First-principles data

trigonal NdErO2(CN2) (space group P3m1) by r2SCAN → m_e* in the ab plane 0.67 m₀, electron effective mass along [001] 1.3 m₀
LuVF6 (space group C2/m) by r²SCAN+U → electron mass parallel to the b-axis 6.5 m₀, effective mass of electrons at an angle of 9° to the crystallographic c axis 7.0 m₀, m_n* at 9° to the bc-plane normal 13 m₀
monoclinic C7H6O4S (space group P2_1/c) by r²SCAN+rVV10 → electron mass parallel to the b-axis 3.6 m₀, electron mass 10° off the [101] direction 5.1 m₀, effective mass of electrons at an angle of 24° to the crystallographic c axis 10 m₀
monoclinic C13H14Cl2N2Zn (space group P2_1/m) by r²SCAN+rVV10 → electron mass parallel to the b-axis 1.0 m₀, electron effective mass along the a axis 1.7 m₀